We ran DFT (r2SCAN) on P substituting for Si at the Σ9 (221)[1-10] symmetric tilt grain boundary in fluorite CoSi2 (substitutional at the most compressed Si site, one solute per 1.27 nm²) (remark: not checked against measurements) and found that its segregation energy relative to a substitutional site in bulk CoSi2 (negative = favorable segregation) is -0.28 eV.